[DFT (r2SCAN)] Ni₂Zn₃Si in Fd-3m, #227: root-mean-square displacement of Ni along one axis at 0 K = 0.040 Å, root-mean-square displacement of Zn along one axis at 0 K = 0.047 Å, root-mean-square displacement of Si along one axis at 0 K = 0.048 Å
[DFT (r2SCAN)] Ca₃CrN₃ in Cmcm, #63: root-mean-square displacement of Ca along one axis at 0 K = 0.047 Å, root-mean-square displacement of Cr along one axis at 0 K = 0.038 Å, root-mean-square displacement of N along one axis at 0 K = 0.059 Å
[DFT (r2SCAN)] LiSmO2 in P21/c: root-mean-square displacement of Li along one axis at 0 K = 0.084 Å, root-mean-square displacement of Sm along one axis at 0 K = 0.030 Å, root-mean-square displacement of O along one axis at 0 K = 0.056 Å
[DFT (r2SCAN)] U₄CoGa₁₂ in Im-3m, #229: root-mean-square displacement of U along one axis at 0 K = 0.028 Å, root-mean-square displacement of Co along one axis at 0 K = 0.043 Å, root-mean-square displacement of Ga along one axis at 0 K = 0.043 Å
[r2SCAN+U] ScAlCr₂O₆ in R3, #146: root-mean-square displacement of Sc along one axis at 0 K = 0.039 Å, root-mean-square displacement of Al along one axis at 0 K = 0.043 Å, root-mean-square displacement of Cr along one axis at 0 K = 0.035 Å, root-mean-square displacement of O along one axis at 0 K = 0.050 Å
[r2SCAN+rVV10] BaLaCuTe₂Se in Cmcm, #63: root-mean-square displacement of Ba along one axis at 0 K = 0.042 Å, root-mean-square displacement of La along one axis at 0 K = 0.037 Å, root-mean-square displacement of Cu along one axis at 0 K = 0.062 Å, root-mean-square displacement of Te along one axis at 0 K = 0.040 Å, root-mean-square displacement of Se along one axis at 0 K = 0.044 Å
[DFT (r2SCAN)] SrZnSbF in P4/nmm, #129: root-mean-square displacement of Sr along one axis at 0 K = 0.045 Å, root-mean-square displacement of Zn along one axis at 0 K = 0.052 Å, root-mean-square displacement of Sb along one axis at 0 K = 0.041 Å, root-mean-square displacement of F along one axis at 0 K = 0.065 Å
[DFT (r2SCAN)] Y₃InO in Pm-3m, #221: root-mean-square displacement of Y along one axis at 0 K = 0.040 Å, root-mean-square displacement of In along one axis at 0 K = 0.039 Å, root-mean-square displacement of O along one axis at 0 K = 0.058 Å
[DFT (r2SCAN)] FeCo₂B in Pnma, #62: root-mean-square displacement of Fe along one axis at 0 K = 0.040 Å, root-mean-square displacement of Co along one axis at 0 K = 0.038 Å, root-mean-square displacement of B along one axis at 0 K = 0.059 Å
[DFT (r2SCAN)] CuGeO₃ (copper germanate) in P2₁/c, #14: root-mean-square displacement of Cu along one axis at 0 K = 0.041 Å, root-mean-square displacement of Ge along one axis at 0 K = 0.033 Å, root-mean-square displacement of O along one axis at 0 K = 0.053 Å
[r2SCAN+U] BiNiO3 in R3: root-mean-square displacement of Bi along one axis at 0 K = 0.029 Å, root-mean-square displacement of Ni along one axis at 0 K = 0.039 Å, root-mean-square displacement of O along one axis at 0 K = 0.057 Å
[r2SCAN+rVV10] HfS₂ (hafnium disulfide) in R-3m, #166: root-mean-square displacement of Hf along one axis at 0 K = 0.035 Å, root-mean-square displacement of S along one axis at 0 K = 0.049 Å
[DFT (r2SCAN)] Fe₆GeSi in P4/mmm, #123: root-mean-square displacement of Fe along one axis at 0 K = 0.040 Å, root-mean-square displacement of Ge along one axis at 0 K = 0.038 Å, root-mean-square displacement of Si along one axis at 0 K = 0.048 Å
[r2SCAN+U] Sr₂MnGaO₅ in Ima2, #46: root-mean-square displacement of Sr along one axis at 0 K = 0.039 Å, root-mean-square displacement of Mn along one axis at 0 K = 0.040 Å, root-mean-square displacement of Ga along one axis at 0 K = 0.038 Å, root-mean-square displacement of O along one axis at 0 K = 0.058 Å
[r2SCAN+U] Ca₂BiCrO₆ in Cmc2₁, #36: root-mean-square displacement of Ca along one axis at 0 K = 0.050 Å, root-mean-square displacement of Bi along one axis at 0 K = 0.031 Å, root-mean-square displacement of Cr along one axis at 0 K = 0.041 Å, root-mean-square displacement of O along one axis at 0 K = 0.062 Å
[r2SCAN+rVV10] UO2(OH)2 in Cmce: root-mean-square displacement of U along one axis at 0 K = 0.028 Å, root-mean-square displacement of O along one axis at 0 K = 0.062 Å, root-mean-square displacement of H along one axis at 0 K = 0.130 Å